{"formula": "cubic ordered Mg₀.₇₅Hg₀.₂₅Se", "sg": "P4̄3m, cubic", "case": "native Mg interstitial, in the growth that favours it most", "xc": "r²SCAN+rVV10 with HSE06 band edges", "remark": "further charges may be stable", "formation energy with Fermi level in mid gap [eV]": 1.21}
{"formula": "Sr3WN4", "sg": "Pmn21", "case": "Li on Sr's site, site 2a at 0 0.14 0, in the growth that favours it most", "xc": "r²SCAN with HSE06 band edges", "remark": "further charges may be stable", "formation energy with Fermi level in mid gap [eV]": 1.31}
{"formula": "kyawthuite (BiSbO₄)", "sg": "C2/c, monoclinic", "case": "native O interstitial, in the growth that favours it most", "xc": "r²SCAN with HSE06 band edges", "formation energy with Fermi level in mid gap [eV]": 3.52}
{"formula": "monoclinic InSe", "case": "Sb-on-Se substitution, in the growth that favours it most", "xc": "r²SCAN+rVV10 with HSE06 band edges", "remark": "further charges may be stable", "formation energy with Fermi level in mid gap [eV]": 0.91}